Computed values

1. the reaction Al(MeCp)(CH3)2* → Al(MeCp)(CH3)* + CH3* on Al/Sc-terminated Al3Sc(111): harmonic transition-state theory on r2SCAN+rVV10//rev-vdW-DF2 (remark: the same calculation in rev-vdW-DF2 missed its lab check on barriers) log₁₀ of the forward rate constant kf (s⁻¹) at 200 °C 7.5, log₁₀ of the forward rate constant kf (s⁻¹) at 300 °C 8.3, log₁₀ of the forward rate constant kf (s⁻¹) at 400 °C 8.9, log10(k_rev/s⁻¹) at 300 °C, per site at unit coverages 8.2, log10 of the reaction probability per gas-surface collision at 300 °C 0.0